Calculated properties

compound	case	functional	remark	result
decomposition of adsorbed cyclo[CH₂CH₂CHCHCH] to adsorbed cyclopentadiene and an adsorbed hydrogen atom on the Al/Sc-terminated (111) face of Al₃Sc	-	harmonic transition-state theory on rev-vdW-DF2	this method missed its lab check on barriers	log10 of the forward rate constant in s⁻¹ (200 °C) 9.9; log10 of the forward rate constant in s⁻¹ (300 °C) 10.4; log10 of the forward rate constant in s⁻¹ (400 °C) 10.7; log10 of the backward rate constant in s⁻¹ (300 °C, per site at unit coverages) 7.9
the reaction tmm* → CH2C(CH)CH2* + H* on Si-terminated tetragonal WSi2(112)	tmm: trimethylenemethane	harmonic transition-state theory on rev-vdW-DF2	this method missed its lab check on barriers	log10 of the forward rate constant in s⁻¹ (200 °C) 0.7; log10 of the forward rate constant in s⁻¹ (300 °C) 2.9; log10 of the forward rate constant in s⁻¹ (400 °C) 4.4; log10 of the backward rate constant in s⁻¹ (300 °C, per site at unit coverages) 3.7
elementary step CHCHCHC(CH)CHC* + O* → CCHCHC(CH)CHC* + OH* on Ru(0001)	-	harmonic transition-state theory on r²SCAN+rVV10//rev-vdW-DF2	the same calculation in rev-vdW-DF2 missed its lab check on barriers	log10 of the forward rate constant in s⁻¹ (200 °C, per site at unit coverages) -3.4; log10 of the forward rate constant in s⁻¹ (300 °C, per site at unit coverages) -0.4; log10 of the forward rate constant in s⁻¹ (400 °C, per site at unit coverages) 1.6; log10 of the backward rate constant in s⁻¹ (300 °C, per site at unit coverages) 2.9
the reaction Ni(dmap)2* → Ni(CH3N(CH3)CHCH(CH3)O)(dmap)* + H* on Si-terminated NiSi2(111)	dmap: 1-dimethylamino-2-propoxide	harmonic transition-state theory on RPBE//rev-vdW-DF2	-	log10 of the forward rate constant in s⁻¹ (200 °C) -8.0; log10 of the forward rate constant in s⁻¹ (300 °C) -4.3; log10 of the forward rate constant in s⁻¹ (400 °C) -1.7; log10 of the backward rate constant in s⁻¹ (300 °C, per site at unit coverages) -13.0; log10 of the reaction probability per collision from the gas (300 °C) -24.0
*AlH₂(CH₃) → *AlH₂ + *CH₃ on the Al-terminated (110) facet of Al₃Ta	-	harmonic transition-state theory on RPBE//rev-vdW-DF2	-	log10 of the forward rate constant in s⁻¹ (200 °C) 3.2; log10 of the forward rate constant in s⁻¹ (300 °C) 4.9; log10 of the forward rate constant in s⁻¹ (400 °C) 6.1; log10 of the backward rate constant in s⁻¹ (300 °C, per site at unit coverages) 10.6; log10 of the reaction probability per collision from the gas (300 °C) 0.0
AlH(CH₃)₂I(ads) → AlH(CH₃)₂(ads) + I(ads) on Al-terminated Al₃Ti(110)	-	harmonic transition-state theory on optB88-vdW//rev-vdW-DF2	the same calculation in rev-vdW-DF2 missed its lab check on barriers; a bond is so stretched that an adsorbate may be little more than its pieces; the path may not begin at the reactant's pose	log10 of the forward rate constant in s⁻¹ (200 °C) 9.8; log10 of the forward rate constant in s⁻¹ (300 °C) 10.2; log10 of the forward rate constant in s⁻¹ (400 °C) 10.4
elementary step CH₃OH* + F* → CH₃O* + HF* on Mo(111)	-	harmonic transition-state theory on optB88-vdW//rev-vdW-DF2	the same calculation in rev-vdW-DF2 missed its lab check on barriers; a lower minimum lies just before the saddle	log10 of the forward rate constant in s⁻¹ (200 °C, per site at unit coverages) 8.4; log10 of the forward rate constant in s⁻¹ (300 °C, per site at unit coverages) 9.1; log10 of the forward rate constant in s⁻¹ (400 °C, per site at unit coverages) 9.6
CH₂C(C)NC* → CH₂CC* + CN* on Co/Si-terminated CoSi(100)	-	harmonic transition-state theory on rev-vdW-DF2	this method missed its lab check on barriers	log10 of the forward rate constant in s⁻¹ (200 °C) 3.8; log10 of the forward rate constant in s⁻¹ (300 °C) 5.7; log10 of the forward rate constant in s⁻¹ (400 °C) 6.9; log10 of the backward rate constant in s⁻¹ (300 °C, per site at unit coverages) 8.6
the reaction SiF2N(CH3)2* → N(CH3)2* + SiF2* on Si-terminated NbSi2(10-12)	-	harmonic transition-state theory on optB88-vdW//rev-vdW-DF2	the same calculation in rev-vdW-DF2 missed its lab check on barriers	log10 of the forward rate constant in s⁻¹ (200 °C) 3.4; log10 of the forward rate constant in s⁻¹ (300 °C) 5.2; log10 of the forward rate constant in s⁻¹ (400 °C) 6.5; log10 of the backward rate constant in s⁻¹ (300 °C, per site at unit coverages) 7.7
decomposition of chemisorbed or physisorbed CH₃OH to surface-bound CH₂OH and H on Ni/Si-terminated NiSi(111)	-	harmonic transition-state theory on RPBE//rev-vdW-DF2	-	log10 of the forward rate constant in s⁻¹ (200 °C) -1.7; log10 of the forward rate constant in s⁻¹ (300 °C) 0.9; log10 of the forward rate constant in s⁻¹ (400 °C) 2.7; log10 of the backward rate constant in s⁻¹ (300 °C, per site at unit coverages) -2.2; log10 of the reaction probability per collision from the gas (300 °C) -13.9
Zn–Cl bond scission of ZnCl* to Zn* + Cl* over Cu(111)	-	harmonic transition-state theory on r²SCAN+rVV10//rev-vdW-DF2	the same calculation in rev-vdW-DF2 missed its lab check on barriers	log10 of the forward rate constant in s⁻¹ (200 °C) 9.7; log10 of the forward rate constant in s⁻¹ (300 °C) 10.2; log10 of the forward rate constant in s⁻¹ (400 °C) 10.5; log10 of the backward rate constant in s⁻¹ (300 °C, per site at unit coverages) 11.5
the reaction Ti(N(CH3)2)2(NH3)* → Ti(N(CH3)2)(NH3)* + N(CH3)2* on N/Ti-terminated TiN(100)	-	harmonic transition-state theory on rev-vdW-DF2	this method missed its lab check on barriers; a lower path, on which other bonds change too, may exist	log10 of the forward rate constant in s⁻¹ (200 °C) -4.6; log10 of the forward rate constant in s⁻¹ (300 °C) -1.5; log10 of the forward rate constant in s⁻¹ (400 °C) 0.7; log10 of the backward rate constant in s⁻¹ (300 °C, per site at unit coverages) 8.2